DFT results

crystal & system & method & remark & result \\
\hline
bare W(110) surface & reaction Hf(NMe2)4 → Hf(NMe2)3* + NMe2* (Hf(NMe2)4 = tetrakis(dimethylamido)hafnium) at a full inhibitor layer of pyrrole (bound by pyrrole → C4H4N* + ½ H2; 4.7 per nm²), 1.48 nm² surface unit cell & r2SCAN+rVV10 & not checked against measurements; from a constrained structure, not a true saddle & ΔE$_{TS}$ (vs. separated reactants) 3.93 eV; activation barrier relative to the adsorbed state 5.05 eV; transition-state energy difference between the inhibited and uninhibited surfaces (inhibited − uninhibited, each at its best site) 7.51 eV \\
amorphous Si$_3$N$_4$ film surface with NH$_2$ and NH site densities of 4.3 and 4.3 nm⁻², respectively & reaction N-H* + Hf(NMe2)4 → N-Hf(NMe2)3* + HNMe2 (Hf(NMe2)4 = tetrakis(dimethylamido)hafnium) at a full inhibitor layer of hexafluoroacetylacetone (enol) (bound by Hhfac + NH2* → C5HO2F6* + NH3; 1.7 per nm²), less one molecule per cell,, 1.16 nm² surface unit cell & optB88-vdW//r2SCAN+rVV10 & not checked against measurements; its edge-sharing tetrahedra may be unusually reactive; one patch of a glass that a learned potential made; the slab has a lower form & ΔE$_{TS}$ (vs. separated reactants) -0.71 eV; activation barrier relative to the adsorbed state 0.61 eV; transition-state energy difference between the inhibited and uninhibited surfaces (inhibited − uninhibited, each at its best site) 0.22 eV; energy change of reaction from isolated reactants to adsorbed products -1.52 eV; ΔE$_r$ for non-interacting reactants going to non-interacting products -0.90 eV \\
amorphous SiO$_2$ network & reaction Si-O + H2S → Si-SH + H-O of one molecule with one Si-O bond, for cleavage of one 1.64 Å bond selected for a low transition-state energy, where the attacked Si has 4 O neighbors and the departing O has 2 Si neighbors, with an Si–O–Si angle of 128° & r2SCAN on r2SCAN+rVV10 geometries & barely checked against measurements; a learned potential made the glass; probably about 0.2 eV too low, to judge by coupled cluster on molecules & TS energy (relative to the isolated molecule and bare glass) 1.32 eV; reaction barrier measured from the molecule's most stable state beside the bond 1.40 eV \\
bare Ru(0001) surface & reaction Hf(OtBu)4 → C16H35HfO4* + H* (by C-H scission; Hf(OtBu)4 = tetrakis(tert-butoxo)hafnium) at a full inhibitor layer of butanal (bound by butanal → C4H7O* + ½ H2; 3.8 per nm²), 1.57 nm² surface unit cell & r2SCAN+rVV10 & not checked against measurements; the inhibitors move aside, over an unknown barrier & ΔE$_{TS}$ (vs. separated reactants) 0.80 eV; activation barrier relative to the adsorbed state 1.91 eV; transition-state energy difference between the inhibited and uninhibited surfaces (inhibited − uninhibited, each at its best site) 3.12 eV; energy change of reaction from isolated reactants to adsorbed products 0.72 eV \\